First-principles data

[SevenNet-l3i5 (machine-learned potential)] Tl2Ga2TeSe3 (space group Fmm2, orthorhombic): mean atomic volume = 29 Å³ per atom
[r²SCAN] HfRu (space group Cmmm, orthorhombic), -2% biaxial strain in the (110) plane: N(E) within ~0.4 eV of EF = 0.202 states/eV per atom
[PBEsol] ordered CrP0.5As0.5(1 0 0) surface (space group Pmn21, orthorhombic), t_film = 6.2 Å (remark: doubtful): N(E) within ~0.2 eV of EF = 1.120 states/eV per atom
[PW91] anatase-type ZrO2(1 1 0) surface, t_film = 5.7 Å (remark: doubtful: it includes the strain energy of another functional's geometry): surface formation energy = 1.3 J m-2 [measured: ZrO2 (monoclinic, P21/c): mean surface energy = 2.9 J/m² (surface enthalpy, hydrated surface, averaged over facets, calorimetry on nanoparticles)]
[PBEsol] ordered Sc0.5Al0.5N (space group C2/m, monoclinic): mean atomic volume = 10 Å³ per atom
[PBE] LiFeAs (space group P4/nmm, tetragonal): N(E) within ~0.2 eV of EF = 0.599 states/eV per atom, spin polarisation in the vicinity of the Fermi level = -47.08 %, maximum local spin moment = 0.391 μB
[PBEsol] SnSeS (space group Imma, orthorhombic): mean atomic volume = 25 Å³ per atom
[PBEsol] PtNiSi (space group F-43m, cubic) (remark: without LO-TO splitting): top zone-centre optical mode = 375 cm-1